Calculated properties

- Ga7AlSi8O28 in P1, #1: r2SCAN volume 10.9 Å³/atom
- Ti2Pt3 in Cmcm, #63: r2SCAN density 14.51 g/cm³, energy above competing phases 15 meV/atom, cohesive energy 6.29 eV/atom, states at Fermi level 0.56 per eV per atom
- Cs2PbBi2(100) in C2/m, #12: r2SCAN+rVV10 surface energy 0.29 J/m2
- Ag5Au2Al in Pbam, (041) surface: r2SCAN surface energy 0.93 J/m2